Calculated properties

1. Hf(NH2)Br(a) → Hf(NH)Br(a) + H(a) on HfN(100)-Hf/N: harmonic transition-state theory on rev-vdW-DF2 (remark: this method missed its lab check on barriers; the program warned about an electronic state; the barrier may be too low, as DFT didn't follow the whole path) base-10 logarithm of the forward reaction rate constant in s⁻¹ at 200 °C 6.0, base-10 logarithm of the forward reaction rate constant in s⁻¹ at 300 °C 7.2, base-10 logarithm of the forward reaction rate constant in s⁻¹ at 400 °C 8.1, log10(k_rev/s⁻¹) at 300 °C, per site at unit coverages 3.0
2. interfacial Cl in the Ir(111)/N-TiN(111) coincidence interface (N-terminated TiN), solute substitution for Ir at a distance of 1.2 Å from the interface plane, one solute per 1.02 nm², 16:13 surface-cell coincidence, 13.9° rotation, strain on TiN 0.8% and 0.8%: r2SCAN meta-GGA (remark: not checked against measurements; an idealized interface, with no sites tried inside the TiN; the solute relaxes over 1 Å off that site) solute segregation energy, referenced to a substitutional site in bulk Ir (negative values favour segregation) -2.99 eV
3. CCO* → C2* + O* on Ni(111): rev-vdW-DF2 (remark: not checked against measurements) reaction energy E_rxn, non-interacting separate adsorbates 0.54 eV
4. gas-phase reaction B(NMe2)(OH)2 → B(OH)2 + NMe2: ωB97M-V//PBE0-D3(BJ) (remark: not checked against measurements) bond dissociation enthalpy (BDE) at 298 K 491.0 kJ/mol, Gibbs energy change on reaction at 298 K and 1 bar 437 kJ/mol, Gibbs energy change on reaction at 500 K and 1 bar 400 kJ/mol, Gibbs energy change on reaction at 700 K and 1 bar 363 kJ/mol
5. sphalerite-structure AlN:(Zn,Ta) with 8.33 at.% Zn and 4.17 at.% Ta relative to all cations, fully relaxed Al42Zn4Ta2N48 supercell, one special quasi-random structure: r2SCAN meta-GGA (remark: not checked against measurements) a-axis length 4.410 Å
6. amorphous 2:2:1 indium-gallium-zinc oxide, O atom (bonded to 1 In and 2 Ga; to 1 In and 3 Ga without the defect; 3.11 Å from the defect) at interstitial H (charge +1; as a hydroxyl; nearest metals In at 2.4 Å, In at 2.6 Å, Ga at 2.7 Å, In at 3.1 Å and In at 3.3 Å): r2SCAN meta-GGA (remark: not checked against measurements; a learned potential made the glass; includes a lasting rearrangement of the glass; without the cell's charged background, about 0.2 eV higher per unit of positive charge; with the core hole its sign may differ) initial-state ΔBE(O 1s) vs. the O mean in the defect-free film 0.28 eV, initial-state O 1s core-level binding energy shift relative to the same atom in the defect-free structure 0.20 eV
7. amorphous InGaZnO4 of low density (5.24 g/cm³), H atom (neighbours Zn at 1.72 Å (which has 3 O), In at 1.99 Å (5 O); nearest O at 2.83 and 2.83 Å) at an O vacancy holding one H (charge -1; as H on metal; the missing O was bonded to 2 In and 2 Zn; nearest metals Zn at 2.1 Å, In at 2.2 Å, In at 2.3 Å, Zn at 2.3 Å and Ga at 3.4 Å): HSE06 on r²SCAN geometries (remark: such values missed their lab check, which had only other elements; a learned potential made the glass; it may ionize in a larger cell; metals trap two of the electrons, and in HSE06 such forms are almost never as stable as charge +1) ²H quadrupole coupling constant C_Q 0.057 MHz, electric-field-gradient (EFG) asymmetry η 0.15
8. interstitial F in amorphous In-Ga-Zn oxide (In:Ga:Zn = 3:2:1), at a site where it rests at charge -1 as a fluoride ion, with F bonded to Zn at 2.00 Å, In at 2.26 Å, Zn at 2.40 Å, Fermi level at the conduction band minimum, against ½F2: HISS (remark: a learned potential made the glass; not checked against measurements; one site in one model) E_form, charge state -1 -4.07 eV
9. NaAlGe in P4/nmm, r2SCAN structure: r²SCAN + SOC + Boltzmann transport with a constant mean free path (remark: the same calculation in r2SCAN missed its lab check; so anisotropic that a polycrystal's value can lie far from the mean) effective carrier density derived from the magnitude of the averaged Hall coefficient at 295 K 0.0355 ×10²² cm⁻³, μH(295 K) per nm of mean free path 16.0 cm2/V·s
10. Y+Ta co-substituted HfO2 with the tetragonal P42/nmc structure (cation-site fractions: 6.25% Y, 6.25% Ta), fully relaxed Hf28Y2Ta2O64 supercell, one special quasi-random structure: DFT (PBEsol) (remark: not checked against measurements; the tetragonal cell is distorted, and is tetragonal only on average) smallest pseudocubic lattice constant 5.068 Å, median of the three pseudocubic lattice parameters 5.069 Å, longest edge of the pseudocubic cell 5.178 Å
11. the reaction SiOH* → OH* + Si* on Ru(10-11): r²SCAN+rVV10//rev-vdW-DF2 (remark: not checked against measurements) reaction energy E_rxn, non-interacting separate adsorbates 0.35 eV
12. cubic MgO in Fm-3m, #225, Mg vacancy neighboring Na on the Mg site, lowest-energy configuration for each charge state: HSE06 hybrid DFT (remark: the supercell may bias an open shell's anisotropy; not checked against measurements) lowest eigenvalue of the elastic dipole tensor in charge state 0 (positive for lattice expansion) 5.8 eV, intermediate eigenvalue of the elastic dipole tensor in charge state 0 (positive for lattice expansion) 8.8 eV, largest eigenvalue of the defect force-dipole tensor at charge 0 (positive when the defect expands the lattice) 9.2 eV